When the etch step Cl(g) → Cl (on its neighbour Si), with the surface's Si-Si parted (the first reaction of Cl• near the C-Si back bond of (*Si)2CCl2; once the site has reacted with 1 Cl2; C in place of the reacting Si atom) on dimer-reconstructed Si(100)-(2×1) surface with each dimer atom capped by one Cl (in-plane supercell area: 1.18 nm2) is calculated with RPBE//r2SCAN+rVV10 (remark: not checked against measurements; includes the strain of a crowded layer; the path was followed in a higher electronic state; without the halogen atom's spin-orbit coupling), the energy of reaction, separated reactants to product is -0.82 eV.